Calculated properties

r2SCAN on HSE06 geometries run on β-Si₃N₄, Ge_Si-Hᵢ pair, charge 0, spin 1/2, about Cs symmetry, nucleus: N with 3 Si at 1.75 to 1.77 Å, 2.47 Å from the atom with the most spin (remark: this charge is never the stable one; in a test radical the isotropic part was over 25% off the all-electron value) finished: isotropic hyperfine parameter A_iso of ¹⁴N = 10.1 MHz, dipolar hyperfine coupling T of ¹⁴N (A∥ = A_iso + 2T) = 4.62 MHz